First-principles data

We ran RPBE//rev-vdW-DF2 on the overall reaction Ru(CH2CHCHCH2)(CO)3(g) + 2 N2H4(g) → Ru(s) + 4 HCN(g) + 3 CO(g) + 5 H2(g) (remark: this method missed its lab check, putting depositions too far uphill) and found that its electronic reaction energy is 6.15 eV, its reaction free energy with each gas at 1 bar (200 °C) is -1.32 eV, its reaction free energy with each gas at 1 bar (300 °C) is -2.57 eV and its reaction free energy with each gas at 1 bar (400 °C) is -3.83 eV.
We ran optB88-vdW//rev-vdW-DF2 on the reaction Mo(acac)3(g) + 3/2 SiH(CH3)3(g) → Mo(s) + 3 CH3CHCHC(CH3)O(g) + 3/2 SiH2(CH3)2(g) + 3/2 CO2(g) (acac: acetylacetonate) (remark: this method missed its lab check, putting depositions too far uphill) and found that its electronic reaction energy is 3.57 eV, its reaction free energy with each gas at 1 bar (200 °C) is 0.46 eV, its reaction free energy with each gas at 1 bar (300 °C) is -0.14 eV and its reaction free energy with each gas at 1 bar (400 °C) is -0.72 eV.